Calculated properties

## BaAuSn in P63/mmc
OFR2 results
DOS within ~0.4 eV of EF: 0.810 states/eV per atom

## TiV2MoSi2 in Pm
DFT-PBEsol results
bulk modulus B0: 188 GPa

## ordered In0.75Ga0.25Se0.75S0.25, neutral vacancy on the Se sublattice (VSe) (site 3 of 3) in a sheet, 32-atom cell, chemical potentials of the pure elements
r²SCAN+D3(BJ)-ATM results
remark: doubtful: it includes the strain energy of another functional's geometry
formation energy: 2.2 eV

## BaPd2Ge(11-20) surface in R-3m, film 6.5 angstroms in thickness
DFT-r2SCAN results
calculated VBM–CBM gap: 0.0 eV

## NiWO4(001) surface in P21/c, film 5.0 angstroms in thickness
PBEsol+U results
remark: doubtful: it includes the strain energy of another functional's geometry
surface energy σ: 1.1 J m-2

## MgHgZnS3(010) surface in Imm2, film 8.0 angstroms in thickness
DFT-PBEsol results
EA: 4.2 eV

## CsLiMoO4 in P63
TASK results
remark: doubtful
directional harmonic mean hole mass ⟨1/mh*⟩⁻¹: 6.059 mₑ

## Bi2Si3O9 in P63/m, Se substitutional on Bi (SeBi), site fraction 1/4
DFT-r2SCAN results
substitution energy E_sub: 5.3 eV

## CaGa2B2O7 in R-3c
BEEF-vdW results
remark: doubtful
directional harmonic mean hole mass ⟨1/mh*⟩⁻¹: 8.082 mₑ

## Ti2SnN(11-20) surface in P63/mmc, film 6.3 angstroms in thickness
r²SCAN+SOC results
work function Φ: 3.9 eV

## HfWSi in Pnma, Ni substituting for Si, 1 in 8
DFT-r2SCAN results
DOS within ~0.4 eV of EF: 0.356 states/eV per atom

## Au4Zn in R-3m
DFT-r2SCAN results
DOS within ~0.2 eV of EF: 0.279 states/eV per atom

## ZrNi2Si2 in I4/mmm, Ru substitutional on Si (RuSi), site fraction 1/10
vdW-DF-C09 results
DOS within ~0.4 eV of EF: 0.618 states/eV per atom

## ScRh3Si7 in R-3c, Ga substitutional on Si (GaSi) (9-fold site), site fraction 1/28
DFT-HSE06 results
DOS within ~0.4 eV of EF: 0.062 states/eV per atom

## YRuAl11 in C2/m
SOGGA results
DOS within ~0.4 eV of EF: 0.419 states/eV per atom

## CrRu2Zn in P4/mmm, (110) surface, 8.1 Å film
HISS results
DOS within ~0.2 eV of EF: 0.442 states/eV per atom